Computed values

| crystal | system | functional | remark | result |
|---|---|---|---|---|
| bare Ir(111) | ordered monolayer of the thiol C7H8S (R-SH → RS* + ½ H2, R = benzyl), 5.24 molecules per nm², 2 per cell | BEEF-vdW on rev-vdW-DF2 geometries | this kind of calculation missed its lab check; such changes were mostly too negative | work-function modification Δϕ due to the coating -1.97 eV |
| unmodified GaN (101̄0) surface | ordered monolayer of the thiol C10H5F17S (R-SH → RS* + H*, R = 1H,1H,2H,2H-perfluorodecyl, H* on a surface anion), grafting density 3.04 molecules/nm², 1 per simulation cell | optB88-vdW on rev-vdW-DF2 geometries | this kind of calculation missed its lab check; such changes were mostly too negative | vacuum level shift ΔE_vac on coating, excluding band bending 0.18 eV |